Crystal	Space group	Case	Method	Remark	Result	experiment
YBiV2O8	I-4m2, no. 119	(100) slab, film thickness 7.2 Å	r²SCAN+rVV10	-	ionization energy 7.47 eV	-
Zn2HfO4	C2/m, no. 12	-	hybrid DFT (HSE06)	-	energy of formation -2.44 eV/atom	-
Ag3SeF2	Immm, no. 71	-	DFT (r2SCAN)	-	volume 16.8 Å³/atom	-
wurtzite BP	P63mc	Te substituting for P, 1 in 18	GFN1-xTB (tight binding)	-	theoretical widest gap near the Fermi level 2.465 eV; theoretical gap between filled and empty levels 0.000 eV	undoped BP (adamantine, F-43m): band gap = 2.0 eV (300 K)
Ag4Cu	R-3m, no. 166	(0001) slab, film thickness 11.4 Å	DFT (r2SCAN)	-	density of states within about 0.2 eV of the Fermi level 0.270 states/eV per atom	-
ordered Zr0.5Ti0.5Mn2	P-3m1, no. 164	-	LDA+SOC	-	theoretical band gap 0.00 eV	-
ScMnS2	P4/mmm, no. 123	-	MS-PBEl	-	net moment 1.09 μB/atom	-
CaLaS2	P4/mmm, no. 123	(110) slab, film thickness 8.6 Å	optB88-vdW	doubtful: it includes the strain energy of another functional's geometry	surface energy 0.71 J/m2	-
Y2Ir3Ga	P6_3/mmc, no. 194	-	DFT (r2SCAN)	-	lattice constant a 5.532 Å; lattice constant c 8.069 Å	-
ordered SrS0.2Se0.8	I4/mmm, no. 139	(100) slab, film thickness 6.5 Å	DFT (r2SCAN)	-	ionization energy 3.83 eV	-
LiGaSi2O6	C2/c, no. 15	(001) slab, film thickness 9.9 Å	hybrid DFT (HSE06)	-	mean distance to the nearest neighbour 1.661 Å; distance between the film's outermost nuclei 9.348 Å; shortest distance between two atoms 1.556 Å	-
SrGeN2	P2_1/c, no. 14	(001) slab, film thickness 5.2 Å	optB88-vdW	-	ionization energy 3.50 eV	-
Ag2HgSiOSe3	Cm, no. 8	-	BEEF-vdW	doubtful: it includes the strain energy of another functional's geometry	energy of formation -0.44 eV/atom	-
CoNi4	R-3m, no. 166	(10-11) slab, film thickness 4.2 Å	MEAM (force field)	-	surface energy 1.99 J/m2	-
Np2Se5	P42/nmc	Sb substituting for Se (4-fold site), 10% Sb	DFT-PBEsol	doubtful	lattice constant c 10.22 Å	-
Mg3Y4Ru2	P2/m, no. 10	Mg_Ru^{0} defect, periodic cell with 36 atoms	DFT-PBEsol	-	density of states within about 0.4 eV of the Fermi level 0.843 states/eV per atom	-
ordered Hf0.5Ti0.5Al	P4/mmm, no. 123	-	DFT-PBEsol	-	density of states within about 0.4 eV of the Fermi level 0.803 states/eV per atom	-
ordered MgS0.5Te0.5	I-42d, no. 122	(110) slab, film thickness 6.4 Å	HISS	-	electron affinity 2.80 eV	-
WMo6	I4/mmm	(001) surface, 11.0 Å film	hybrid DFT (HSE06)	-	work function 3.64 eV	-
CoGa4Al	I4/mcm, no. 140	V_Ga^{0} defect, 24-atom supercell, referenced to the pure elements	hybrid DFT (HSE06)	doubtful: it includes the strain energy of another functional's geometry	defect formation energy 0.64 eV	-
HfV2Ga4	I4/mmm	(101) surface, 8.0 Å film	HSEsol	-	density of states within about 0.2 eV of the Fermi level 0.494 states/eV per atom	-
Rb2NaIrCl6	P-3m1, no. 164	(11-20) slab, film thickness 14.0 Å	HSEsol	-	theoretical band gap 3.37 eV	-
FeCo7	P-6m2, no. 187	(11-20) slab, film thickness 6.1 Å	HISS	doubtful: the cells may differ in a second way, such as a distortion that only some of them made, so their differences needn't come from the stated change	density of states within about 0.2 eV of the Fermi level 0.134 states/eV per atom	-
MgTiCuIn	-	thin (110)-oriented layer, approx. thickness 11 Å, Sn instead of the outermost In	DFT-PBEsol	-	mean distance to the nearest neighbour 2.668 Å; height between the outermost atoms 8.996 Å; distance from a replaced site to the nearest atom of the rest of the film 2.924 Å	-
TiS5	Cmcm	-	MACE-MPA-0+D3(BJ) (machine-learned potential)	-	energy of formation -0.68 eV/atom	-
Cs4TlCl5	I4, no. 79	(110) slab, film thickness 22.7 Å	DFT (LDA)	-	ionization energy 5.26 eV	-
Mn2Ga2Si	-	(0001) film, about 10 Å thick (on the ordered crystal's own axes), with Pb for the outermost Ga	vdW-DF-cx	-	density of states within about 0.2 eV of the Fermi level 0.554 states/eV per atom; spin polarisation near the Fermi level -0.81 %; largest spin moment on one atom 1.980 μB	-
Ta2Pt9Ni	P4/mmm, no. 123	V_Ta^{0} defect, periodic cell with 24 atoms	DFT (r2SCAN)	-	mean outward shift of the defect site's first shell of neighbours -0.009 Å; largest shift of a host atom 0.147 Å	-
ZrCrGe	P31m	neutral Zr-on-Cr antisite, 27-atom cell, from the pure elements	hybrid DFT (HSE06)	doubtful: it includes the strain energy of another functional's geometry	defect formation energy -0.31 eV	-
zinc tetracyanoborate	-	V_C^{0} defect (site 1 of 2) in a sheet, periodic cell with 19 atoms	hybrid DFT (HSE06)	doubtful: two programs disagree under PBEsol	largest spin moment on one atom 1.254 μB	-
Ga2AlB2P5	Cm, no. 8	-	hybrid DFT (HSE06)	-	theoretical band gap 1.47 eV	-
Co2PtPd	P4/nmm, no. 129	-	EAM (force field)	-	elastic constant C44 93.56 GPa; Poisson's ratio (Hill average) 0.363; longitudinal speed of sound in a polycrystal 4.586 km/s; transverse speed of sound in a polycrystal 2.126 km/s; elastic Debye temperature 303.9 K	-